Computed values

r2SCAN meta-GGA run on BaRhIrAs2 (I-4m2, No. 119) finished: L* (CIELAB colour) = 68, CIE 1976 a* coordinate = 2, CIELAB b* = 2, chroma (C*_ab) = 3
r2SCAN meta-GGA run on Ti4V3Cr5 (Amm2, No. 38) finished: stiffness coefficient c11 = 210 GPa, stiffness coefficient c12 = 106 GPa, stiffness coefficient c13 = 105 GPa, stiffness coefficient c22 = 175 GPa, stiffness coefficient c23 = 87.5 GPa, stiffness coefficient c33 = 202 GPa
r2SCAN+U run on NiAuF5 (C2/c, No. 15) finished: atomic volume = 13 Å³/atom
r2SCAN+U+rVV10 run on KCdVCl6 (Cc, No. 9) finished: calculated min. direct gap = 1.62 eV
r2SCAN+rVV10 run on C10H17NO3S (P-1, No. 2) finished: 2p orbital population per C atom (occupied states) = 3.0, occupied C 2p band centre relative to the VBM = -4.06 eV, 1s orbital population per H atom (occupied states) = 0.7, occupied H 1s band centre relative to the VBM = -5.03 eV, 2p orbital population per O atom (occupied states) = 4.9, occupied O 2p band centre relative to the VBM = -2.60 eV
r2SCAN meta-GGA run on RaNiIO6 (P312) finished: valence band edge splitting ΔE_v between spin channels = 0.58 eV, absolute difference between majority- and minority-spin CBM energies = 1.01 eV
r2SCAN+rVV10 run on PbTmInBr6 (P-31c, No. 163) finished: m* of holes parallel to the (001) plane = 1.2 m_e, m_h* along c = 24 m_e
r2SCAN meta-GGA run on Cr2Rh3Ir3 (P-6m2, No. 187) finished: average net Bader charge per Cr atom = 1.07 e, average net Bader charge per Rh atom = -0.23 e, average net Bader charge per Ir atom = -0.48 e
r2SCAN meta-GGA run on LiSrLuS3 (C2/m, No. 12) finished: energy offset between the first and second valence bands = 0.10 eV
r2SCAN meta-GGA run on ordered AgIn1.5Ga4.5 (Immm, No. 71) finished: optical absorption per unit volume of a small spherical particle in water between 400 and 700 nm = 5.3 μm²/μm³, optical absorption per unit volume of a small spherical particle in water between 700 and 1350 nm = 1.6 μm²/μm³
r2SCAN meta-GGA run on Sc5Ni2Ga5 (C2/m, No. 12) finished: L* (CIELAB colour) = 77, CIE 1976 a* coordinate = -1, CIELAB b* = 0.00, chroma (C*_ab) = 1
r2SCAN meta-GGA run on La2YAlO (P4/mmm, No. 123) finished: average atomic basin volume of lanthanum from Bader analysis = 25.4 Å^3, average atomic basin volume of yttrium from Bader analysis = 19.7 Å^3, average atomic basin volume of aluminum from Bader analysis = 38.0 Å^3, average atomic basin volume of oxygen from Bader analysis = 12.3 Å^3
r2SCAN meta-GGA run on LaGaSn2 (P4/mmm, No. 123) (remark: metallic, and in good metals electrons carry most of the heat) finished: B/G = 1.69, longitudinal elastic wave velocity (v_l) = 3.88 km s⁻¹, shear-wave speed c_s = 2.23 km s⁻¹, average sound speed v_avg = 2.48 km s⁻¹, Θ_D = 249 K, κ_ph,min = 0.53 W m-1 K-1
r2SCAN meta-GGA run on Rh5BeGa4 (P4/mmm, No. 123) finished: reflectivity (450 nm) = 49 %, reflectivity (550 nm) = 47 %, reflectivity (633 nm) = 47 %, reflectivity (650 nm) = 48 %
r2SCAN meta-GGA run on Ba5Ru2O9(O2) (C2/c, No. 15) finished: band gap pressure coefficient = -11.3 meV/GPa, calculated band gap volume deformation potential = 1.00 eV, calculated change in the smallest direct energy gap per unit volumetric strain = 0.79 eV, d ln M/d ln V = 0.16, bulk modulus under hydrostatic loading = 88.8 GPa
r2SCAN meta-GGA run on HfZr2Al (P4/mmm, No. 123) finished: E_f = -0.3 eV/atom
r2SCAN+rVV10 run on C6H18AsCl2NSi2 (P-1) finished: energy offset between the first and second valence bands = 0.02 eV
r2SCAN meta-GGA run on Ba2RhTaO6 (Fm-3m, No. 225) finished: 2p orbital population per O atom (occupied states) = 5.1, occupied O 2p band centre relative to the VBM = -3.47 eV
r2SCAN meta-GGA run on Fe2Co3Al (Cmmm, No. 65) finished: absorptive part of the interband relative permittivity at 0.5 eV = 19, absorptive part of the interband relative permittivity at 0.75 eV = 14, absorptive part of the interband relative permittivity at 1 eV = 13, absorptive part of the interband relative permittivity at 1.25 eV = 17, absorptive part of the interband relative permittivity at 1.5 eV = 25, absorptive part of the interband relative permittivity at 2 eV = 22
r2SCAN meta-GGA run on Sr4Pt3Ga (Pmm2) finished: average atomic basin volume of strontium from Bader analysis = 20.8 Å^3, average atomic basin volume of platinum from Bader analysis = 36.1 Å^3, average atomic basin volume of gallium from Bader analysis = 30.5 Å^3
r2SCAN meta-GGA run on LaAuGa (P-6m2, No. 187) finished: reflectivity (450 nm) = 47 %, reflectivity (550 nm) = 48 %, reflectivity (633 nm) = 51 %, reflectivity (650 nm) = 51 %
r2SCAN meta-GGA run on ErYCu2O4 (P-3m1, No. 164) finished: energy offset between the first and second valence bands = 0.00 eV
r2SCAN meta-GGA run on K3Al4(PO4)2F9 (P2_1/m, No. 11) finished: nearest-neighbour P–O distance = 1.53 Å, nearest-neighbour Al–F distance = 1.77 Å, nearest-neighbour K–F distance = 2.65 Å
r2SCAN meta-GGA run on DyAuPb (F-43m, No. 216) finished: stiffness coefficient c11 = 127 GPa, stiffness coefficient c12 = 59.9 GPa, stiffness coefficient c44 = 44.6 GPa
r2SCAN+U run on Ga2VO4 (Imma, No. 74) finished: d ln M/d ln V = 0.16, bulk modulus under hydrostatic loading = 198 GPa
r2SCAN meta-GGA run on SrIn4Ga2 (Cmmm, No. 65) finished: absorptive part of the interband relative permittivity at 3 eV = 12, absorptive part of the interband relative permittivity at 5 eV = 2.3
r2SCAN meta-GGA run on Cs2RbKF4 (P2/m) finished: energy offset between the first and second valence bands = 0.01 eV
r2SCAN meta-GGA run on Ca3LaSi8 (P-4m2, No. 115) finished: absorptive part of the interband relative permittivity at 0.5 eV = 47, absorptive part of the interband relative permittivity at 0.75 eV = 45, absorptive part of the interband relative permittivity at 1 eV = 36, absorptive part of the interband relative permittivity at 1.25 eV = 25, absorptive part of the interband relative permittivity at 1.5 eV = 21, absorptive part of the interband relative permittivity at 2 eV = 14
r2SCAN meta-GGA run on Cs3Ca2F7 (I4/mmm, No. 139) finished: m* of holes parallel to the (001) plane = 3.0 m_e
r2SCAN meta-GGA run on Ba3Zn4Ga2 (C2/m, No. 12) finished: B_0 = 35 GPa
r2SCAN+rVV10 run on ZrSnSe3 (C2/m, No. 12) finished: nearest-neighbour Zr–Se distance = 2.61 Å, nearest-neighbour Sn–Se distance = 2.71 Å
r2SCAN meta-GGA run on Mg2Ag7Sn2Sb (Cmmm) finished: atomic volume = 20 Å³/atom